formula  symmetry  case  functional  remark  result
Ta5W3  Cmmm  -  EAM (force field)  -  bulk modulus 230 GPa
Ca2CuZn3  R-3m  -  PET-MAD-S 1.6 (machine-learned potential)  -  bulk modulus 55 GPa
W3Ag  Immm  -  DFT (LDA)  doubtful: it includes the strain energy of another functional's geometry  formation energy per atom 0.5 eV/atom
GaAlNAs  Cc  -  DFT-PBEsol  -  theoretical band-gap energy 1.1 eV
ordered AlP0.5Sb0.5  R3m  -  DFT-r2SCAN  -  unit-cell parameter a 4.113 Å; cell parameter along the c axis 20.28 Å; mass density 3.467 g/cm^3; average nearest-neighbor distance ⟨d_NN⟩ 2.452 Å; shortest center-to-vertex distance in the Sb coordination polyhedron 2.592 Å; maximum first-shell bond length around antimony 2.662 Å
Heusler NbRu2Al  -  -1.6% uniaxial deformation along [001]  SevenNet-0 (machine-learned potential)  without LO-TO splitting  highest phonon wavenumber at q = 0 (without LO–TO splitting) 267 cm-1
Cd5Hg3S8  P3m1  -3% biaxial strain in the (0001) plane  PET-MAD-S 1.6+D3(BJ) (machine-learned potential)  -  average volume per atom 25 Å3/atom
NbAl5  P6322  -  PET-MAD-S 1.6 (machine-learned potential)  -  bulk modulus 108 GPa
Hf4PbSiAs6  I-42m  -  DFT-r2SCAN  -  elastic stiffness constant C33 219.5 GPa; elastic stiffness constant C44 19.40 GPa; Poisson's ratio ν_H in the Hill approximation 0.332; longitudinal acoustic velocity (polycrystalline average) 4.155 km s⁻¹; polycrystalline shear wave velocity 2.082 km s⁻¹; Debye temperature from elastic wave velocities 258.2 K
HfTi2GeO8  Cmmm  -  r2SCAN+rVV10  -  average volume per atom 11 Å3/atom
BAl3N2P2  P3m1  -  DFT-r2SCAN  -  formation energy per atom -0.4 eV/atom
RbNaCdSnCl6  R3  -  vdW-DF3-opt2  -  average volume per atom 28 Å3/atom